Calculated properties

* Fe2MnNiB4 (space group Pm, #6): DFT (LDA) formation energy per atom -0.5 eV per atom
* CdI2 (space group P42/nmc, #137): DFT (LDA) C33 18.06 GPa, C44 8.39 GPa, ν (Hill average) 0.319; vs expt.: CdI2 (CdI2 type, P-3m1): Poisson's ratio 0.305 (298 K, Hill average of single-crystal elastic constants, Brillouin scattering)
* cubic BaTiO3 (space group Pm-3m): DFT (PBEsol) ρ 6.179 g cm⁻³, average nearest-neighbor distance 2.151 angstrom, lattice parameter a 3.972 angstrom, mean distance d_avg of the 6 nearest atoms from the Ti site 1.986 angstrom; vs expt.: density 6.02 g/cm³ (cubic), a = 4.01 Å (cubic, above 120 C)
* BaSr2Ti3O9 (space group P4/mmm, #123), +0.8% biaxial strain in the (001) plane: DFT (r2SCAN) strain energy 1.593 meV per atom, direction-averaged in-plane stress σ_ip (positive for tension) 2.887 GPa
* HfSi5N8 (space group Pm, #6): DFT (PBE) orientationally averaged effective hole mass (harmonic average) 1.157 mₑ
* PtSe2, 2D sheet: DFT (PBEsol) EA 4.4 eV
* NbWMo5 (space group Fmm2), +1.6% uniaxial strain along [001]: DFT (PBEsol) density of states within about 0.2 eV of the Fermi energy 0.524 states/eV per atom, strain energy 3.472 meV per atom, uniaxial normal stress (compression negative) 4.839 GPa
* In2GaAlAs3P (space group Cm): DFT (PBEsol) shortest P–neighbor distance in the first coordination shell 2.363 angstrom, maximum first-shell P–neighbour separation r_max 2.547 angstrom